compound & symmetry & theory & remark & formation energy [eV per atom] \\
\hline
ZrPdAg & I4mm & rMS-RPBEl & - & -0.52 \\
MgNTi$_3$ & Pm$\bar{3}$m & TPSS & - & -0.74 \\
Ag$_2$Co$_4$NbTi & P$\bar{4}$m2 & TM & doubtful: it includes the strain energy of another functional's geometry & 0.13 \\
Mo$_3$Pd$_5$ & Pmm2 & HSE06 & - & -0.04 \\